First-principles data

the gas-phase reaction Sn(NiPr2)4 → SnH(NiPr2)3 + iPrN=CMe2 by PBE0-D3(BJ) → magnitude of the imaginary frequency at the transition state 811 1/cm, length of the C-H bond being cleaved at the first-order saddle point 1.799 Å, length of the Sn-N bond being cleaved at the first-order saddle point 2.272 Å, forming Sn-H bond length in the transition state 1.938 Å
wurtzite AlN with Hf on 6.25% of the cation sites and compensating vacancies on 2.08% of the cation sites, (0001) film at +2% biaxial strain, one quasi-random Al44Hf3N48 cell by r²SCAN+rVV10 → mean Z*_⊥(Al), perpendicular to c 2.57 e, mean c-axis Born effective charge of Al 2.74 e, mean Z*_⊥(Hf), perpendicular to c 3.44 e, mean c-axis Born effective charge of Hf 4.10 e, mean Z*_⊥(N), perpendicular to c -2.57 e, mean c-axis Born effective charge of N -2.77 e
a-MoO3 with 4.1 OH/nm² (Mo native oxide model), reaction O-H* + MoO2Cl2 → O-MoO2Cl* + HCl at a full inhibitor layer of aniline (bound by aniline + OH* → C6H6N* + H2O; 2.7 per nm²), less one molecule per cell,, 1.46 nm² cell, gas at 10 Pa by transition-state theory on rev-vdW-DF2//r²SCAN+rVV10 (remark: not checked against measurements; a structure isn't fully relaxed; from a constrained structure, not a true saddle; one patch of a glass that a learned potential made; with estimated vibrations) → Arrhenius E_a of the reaction from the adsorbed state at 400 °C 0.86 eV, log10 of the first-order rate constant for reaction of the adsorbed species, in s⁻¹, at 400 °C 6.8, lg(k_rev/s⁻¹), T = 400 °C 9.3
La2Si2O7 glass, reaction Si-O + H2O → Si-OH + H-O of one molecule with one Si-O bond, lowest found in a search over such bonds by PBE0-D3(BJ) on r²SCAN+rVV10 geometries (remark: barely checked against measurements; a learned potential made the glass; probably about 0.2 eV too low, to judge by coupled cluster on molecules; the search is unsure in glasses with a metal; the attacked bond doesn't fully break) → barrier height ΔE‡ relative to the infinitely separated molecule and glass 0.34 eV
anosovite-type Ta3N5, Hf_Ta, on the 4c site with 6 N neighbours at a mean 2.08 Å by r²SCAN with HSE06 band edges (remark: spin-orbit coupling matters here, and is left out; less sure for a partly filled d or f shell; this method missed its lab check) → charge-state transition level (3+/-) referenced to the VBM 0.65 eV, charge-state transition level (3+/-) under the CBM 1.62 eV
bare Cu(111) surface, C atom (bonded to H and 2 N) of intact adsorbed imidazole, coverage 1.14 per nm² by PBEsol ΔSCF on r²SCAN+rVV10 geometries (remark: not checked against measurements) → core-level C 1s binding-energy shift (relative to C bonded to H and 2 N in gaseous imidazole, after adding the adsorbate-free surface's work function) -0.61 eV
Langmuir–Hinshelwood step acac(a) + CH3CH2OH(a) → Hacac(a) + CH3CH2O(a) over Ru(0001), Hacac: acetylacetone (enol), acac: acetylacetonate by harmonic transition-state theory on RPBE//rev-vdW-DF2 → log10 of the forward rate coefficient in s⁻¹ per surface site at 200 °C, for unit coverages of the reactants 11.7, log10 of the forward rate coefficient in s⁻¹ per surface site at 300 °C, for unit coverages of the reactants 11.8, log10 of the forward rate coefficient in s⁻¹ per surface site at 400 °C, for unit coverages of the reactants 11.9, base-10 logarithm of the per-site reverse rate constant in s⁻¹ at 300 °C and unit coverages 11.8
a free-standing (111) film of 5 cation layers cut from monoclinic (P21/c) ZrO2, with 4 H2O taken up on each face per 49 Å² cell by LDA on r²SCAN+rVV10 geometries (remark: not checked against measurements; sensitive to the arrangement of H) → absolute value of the vacuum-level discontinuity across the film 0.00 eV